Simulation summary

Within r2SCAN+rVV10, Pb adatom on a free-standing 1T-SnS2 monolayer with a nearest-neighbour S divacancy across the layer, one vacancy in the top and one in the bottom face (adatom at its binding site) is found to have a Bader charge of Pb of 0.90 e, a Hirshfeld moment of Pb of 0.00 μB, a net spin moment of 0.0 μB, a shortest Pb-S distance of 2.70 Å and a shortest Pb-Sn distance of 3.03 Å.